Computed values

Task: estimate the SevenNet-l3i5 (machine-learned potential) result for ordered Sn₀.₂₅Ge₀.₇₅S in Pm, no. 6 (remark: doubtful: it includes the strain energy of another functional's geometry).
Answer: energy of formation -0.3 eV per atom

Task: estimate the HSE06 result for ordered Sc₀.₇₅Al₀.₂₅N in Pm-3m, no. 221.
Answer: calculated band gap 1.5 eV

Q: What does PBE give for V₂TiTaO₈ in Cm, no. 8 (-3% (001) biaxial strain)?
A: The largest spin moment on one atom is 1.540 μB.

Task: estimate the MACE-MPA-0 (machine-learned potential) result for AuYS₂O₈ in Amm2, no. 38.
Answer: shear modulus (Hill average) 10.81 GPa, Young's modulus (Hill average) 29.58 GPa, Poisson's ratio (Hill average) 0.368, longitudinal speed of sound in a polycrystal 3.458 km/s, transverse speed of sound in a polycrystal 1.578 km/s and elastic Debye temperature 213.6 K

Q: What does MACE-MPA-0 (machine-learned potential) give for HgCd3S3Se in P3m1?
A: The shear modulus (Hill average) is 14.37 GPa, the Young's modulus (Hill average) is 39.09 GPa, the elastic constant C11 is 65.85 GPa, the elastic constant C12 is 39.63 GPa, the elastic constant C13 is 32.15 GPa and the elastic constant C33 is 81.60 GPa.

Q: What does LDA give for ZnB₄Ge in Pmmm, no. 47 (P = 6 GPa)?
A: The volume is 9 Å³ per atom.

Q: What does PW91 give for AuNa₃O in Pm-3m, no. 221 (remark: without LO-TO splitting)?
A: The top optical phonon is 347 cm⁻¹.

Task: estimate the r²SCAN result for Nb3Ir in Pm-3n (remark: doubtful: it includes the strain energy of another functional's geometry).
Answer: energy of formation -0.5 eV per atom

Task: estimate the PBE result for Ni6Al7In2 in R3 (+1.2% uniaxial strain along [1-100]).
Answer: calculated band gap 0.0 eV

Q: What does MACE-MPA-0 (machine-learned potential) give for CuNiCo₂ in R3m, no. 160 (+2.4% (10-10) biaxial strain)?
A: The volume is 12 Å³ per atom.

Task: estimate the PBE result for ordered Sn₀.₃₇₅Si₀.₆₂₅ in Cm, no. 8.
Answer: density of states within about 0.4 eV of the Fermi level 0.109 states/eV per atom

Task: estimate the AM05 result for TiFeLa₂O₆ in P4/mmm, no. 123.
Answer: density of states within about 0.2 eV of the Fermi level 0.287 states/eV per atom, spin polarisation near the Fermi level -67.45 % and largest spin moment on one atom 3.141 μB